Calculated properties

ordered BaAu2Al0.5Ga0.5Ge [C222, No. 21] / PET-OMat-S (machine-learned potential) / Voigt–Reuss–Hill shear modulus: 17.96 GPa / VRH-averaged elastic modulus E: 48.66 GPa / highest phonon frequency at q = 0 for the cell used in the calculation: 231.4 cm^-1 / formation energy referenced to the I-4m2 phases of BaAu2GaGe and BaAu2AlGe: -2.621 meV/atom / Poisson's ratio (Hill): 0.355 / longitudinal sound speed in the polycrystalline material: 2.970 km s⁻¹
AuCuLa2 [Amm2, No. 38] / PET-MAD-S 1.6 (machine-learned potential) / Voigt–Reuss–Hill shear modulus: 13.01 GPa / VRH-averaged elastic modulus E: 36.28 GPa / Poisson's ratio (Hill): 0.395 / longitudinal sound speed in the polycrystalline material: 2.960 km s⁻¹ / aggregate shear-wave velocity V_S: 1.234 km s⁻¹ / Debye temperature from elastic wave velocities: 140.0 K